First-principles data

Task: estimate the GFN1-xTB (tight binding) result for InAlP2 (P-4m2) (+2.4% uniaxial strain along [001]).
Answer: energy relative to the unstrained structure 2.215 meV per atom and σ_uniaxial (tensile > 0) 1.278 GPa

Q: What does PET-OMat-S (machine-learned potential) give for In₇GaAs₆Sb₂ (Pm, monoclinic) (under biaxial strain of +1.6% in the (100) plane)?
A: The energy relative to the unstrained structure is 4.294 meV per atom and the average in-plane stress (tensile positive) is 1.379 GPa.